Computed values

Calculations on a neutral C vacancy (4-fold site) in WSiC2 (R3m) (28-atom cell) with PBE yield an electronic density of states near the Fermi level (within about 0.4 eV) of 0.397 states/eV per atom.
With BLYP, we obtain for neutral Mg_Ga in Ga3 Mg1 (P63/mmc, No. 194) (24-site supercell) (remark: doubtful) an electronic density of states near the Fermi level (within about 0.4 eV) of 0.404 states/eV per atom.
With rVV10, we obtain for tetragonal LaC2 an electronic density of states near the Fermi level (within about 0.4 eV) of 0.354 states/eV per atom.
With LDA, we obtain for a neutral N vacancy in Ti4ZnSnN2 (P-6m2) (32-atom cell) an electronic density of states near the Fermi level (within about 0.4 eV) of 0.622 states/eV per atom.
With rev-vdW-DF2, we obtain for In substituting for Si in fluorite-type CoSi2 (Fm-3m) (1 in 16) an electronic density of states near the Fermi level (within about 0.4 eV) of 0.394 states/eV per atom.
Calculations on Cl_S in Mo1 S2 Te2 V1 (P-6m2, No. 187) (25% Cl substitution) with PBE+D3(BJ) yield an electronic density of states near the Fermi level (within about 0.4 eV) of 0.652 states/eV per atom, an electron spin polarization in an energy window around E_F of -6.60 %, a total spin moment m_s of the cell of 2.71 μ_B and a largest atomic spin magnetic moment of 0.687 μ_B.
Calculations on Au substituting for Pt in PtBi2 (P31m) (1 in 9) with PBE (remark: doubtful: the average over energy may be far from the value at the Fermi level itself, and can even change the other way) yield an electronic density of states near the Fermi level (within about 0.4 eV) of 0.441 states/eV per atom.
With PBE, we obtain for Sr_La (8-fold site) in La5 Sb3 (P63/mcm, No. 193) (substituted fraction x = 1/20) an electronic density of states near the Fermi level (within about 0.4 eV) of 1.041 states/eV per atom.
With PBE, we obtain for Cd_Al in Al1 Zn2 Zr1 (P4/mmm, No. 123) (12.5% Cd substitution) an electronic density of states near the Fermi level (within about 0.4 eV) of 0.381 states/eV per atom.
Calculations on Ba1 Rh2 (Fd-3m, No. 227) with r²SCAN yield an electronic density of states near the Fermi level (within about 0.4 eV) of 1.269 states/eV per atom.
With GFN1-xTB (tight binding), we obtain for C_N (site 1 of 2) in As1 B4 N2 P1 (P1, No. 1) (12.5% C substitution) an electronic density of states near the Fermi level (within about 0.4 eV) of 0.108 states/eV per atom.
Calculations on C1 Hf1 N1 Zr1 (R3m, No. 160) with rSCAN yield an electronic density of states near the Fermi level (within about 0.4 eV) of 0.230 states/eV per atom.
With LDA (VWN), we obtain for Zn substituting for Al in A15 Nb3Al (Pm-3n) (25% Zn) an electronic density of states near the Fermi level (within about 0.4 eV) of 1.264 states/eV per atom.
With LDA, we obtain for neutral Va_Ta in Re1 Ta1 (Cmmm, No. 65) (32-site supercell) an electronic density of states near the Fermi level (within about 0.4 eV) of 0.595 states/eV per atom.
With GFN1-xTB (tight binding), we obtain for NbW2S4Se2 (Cm) an electronic density of states near the Fermi level (within about 0.4 eV) of 0.435 states/eV per atom.
With GFN1-xTB (tight binding), we obtain for neutral Va_S (next to 1 Mo and 2 Zr) in Mo1 S4 Zr1 (Pmma, No. 51) (24-site supercell) (remark: doubtful: it relaxed to a cell whose proportions differ from the given one's by over 8%) an electronic density of states near the Fermi level (within about 0.4 eV) of 0.672 states/eV per atom.
Calculations on Cl_O in cubic ReO3 (Pm-3m, No. 221) (substituted fraction x = 1/24) with PBE (remark: doubtful) yield an electronic density of states near the Fermi level (within about 0.4 eV) of 0.283 states/eV per atom.
Calculations on Fe2 Si1 Sn1 (P-6m2, No. 187) with WC yield an electronic density of states near the Fermi level (within about 0.4 eV) of 0.918 states/eV per atom, an electron spin polarization in an energy window around E_F of -58.91 % and a largest atomic spin magnetic moment of 1.128 μ_B.
Calculations on Cu_Mn (8-fold site) in Co1 Fe2 Mn2 (I4mm, No. 107) (substituted fraction x = 1/10) with PBEsol yield an electronic density of states near the Fermi level (within about 0.4 eV) of 1.138 states/eV per atom, an electron spin polarization in an energy window around E_F of 36.55 %, a total spin moment m_s of the cell of 42.6 μ_B and a largest atomic spin magnetic moment of 2.395 μ_B.
With PBEsol, we obtain for the orthorhombic PtSi(010) surface (Pnma, No. 62) (5.4 Å thick film) an electronic density of states near the Fermi level (within about 0.4 eV) of 0.424 states/eV per atom.
Calculations on Ga_Sn (site 2 of 4) in S1 Sn1 Te1 (P3m1, No. 156) (8.33% Ga substitution) with PBE+D3(BJ) yield an electronic density of states near the Fermi level (within about 0.4 eV) of 0.340 states/eV per atom.
Calculations on Nb1 S1 Se1 (P-3m1, No. 164) with optB86b-vdW (remark: doubtful) yield an electronic density of states near the Fermi level (within about 0.4 eV) of 0.687 states/eV per atom.
Calculations on Pt_Ni in In2 Ni1 (I4/mcm, No. 140) (substituted fraction x = 1/8) with TPSS yield an electronic density of states near the Fermi level (within about 0.4 eV) of 0.472 states/eV per atom.
With LDA, we obtain for neutral Va_As (3-fold site) in As2 B1 In1 (P3m1, No. 156) (36-site supercell) an electronic density of states near the Fermi level (within about 0.4 eV) of 0.204 states/eV per atom.
With r²SCAN, we obtain for neutral Va_Si (site 2 of 2) in C1 Ge1 Si2 (Pmc21, No. 26) (32-site supercell) an electronic density of states near the Fermi level (within about 0.4 eV) of 0.121 states/eV per atom.
With r2SCAN+rVV10, we obtain for PtNiSi2 (Pmc21) an electronic density of states near the Fermi level (within about 0.4 eV) of 0.250 states/eV per atom.
Calculations on Sc_Ti (next to 2 Ag, 4 Cu and 8 Ti) in Ag1 Cu1 Ti2 (P4mm, No. 99) (substituted fraction x = 1/16) with PBEsol yield an electronic density of states near the Fermi level (within about 0.4 eV) of 0.621 states/eV per atom.
With PBE, we obtain for neutral Va_C in C1 Ge5 (P-62m, No. 189) (36-site supercell) an electronic density of states near the Fermi level (within about 0.4 eV) of 0.178 states/eV per atom.
Calculations on Pt4 S4 Se3 Te1 (P1, No. 1) with LAK yield an electronic density of states near the Fermi level (within about 0.4 eV) of 0.125 states/eV per atom.
Calculations on Nb1 S4 W1 (Pmma, No. 51) with GFN1-xTB (tight binding) yield an electronic density of states near the Fermi level (within about 0.4 eV) of 0.551 states/eV per atom.
Calculations on Nb1 O2 (C2/m, No. 12) with r²SCAN yield an electronic density of states near the Fermi level (within about 0.4 eV) of 0.290 states/eV per atom.
With PBE, we obtain for C1 N3 Zr4 (Pm-3m, No. 221) (remark: doubtful) an electronic density of states near the Fermi level (within about 0.4 eV) of 0.298 states/eV per atom.